Calculated properties

Ce<sub>2</sub>SiO<sub>4</sub>Te (Pbcm, orthorhombic) by r2SCAN+U => NN Si–O separation 1.63 Å, NN Ce–O separation 2.50 Å, NN Ce–Te separation 3.22 Å
C<sub>8</sub>H<sub>16</sub>Br<sub>2</sub>S<sub>2</sub>Se (C2/c, monoclinic) by r2SCAN+rVV10 => average C Bader charge -0.05 e, average H Bader charge 0.05 e, average Se Bader charge 0.33 e, average S Bader charge 0.07 e, average Br Bader charge -0.45 e